DFT results

* hexagonal Zn<sub>2</sub>Eu<sub>2</sub>SiGe (P-6m2), m/n superlattice, m = 1, n = 1: DFT (PBEsol) density of states within about 0.4 eV of the Fermi energy 2.364 states/eV per atom, spin polarization P close to the Fermi level 91.42 %, maximum site-projected spin moment 6.517 μB
* MgCdCo2Ni2In2 (P-4m2), 1 + 1 superlattice: r2SCAN meta-GGA density of states within about 0.4 eV of the Fermi energy 0.495 states/eV per atom, spin polarization P close to the Fermi level -21.61 %, maximum site-projected spin moment 1.551 μB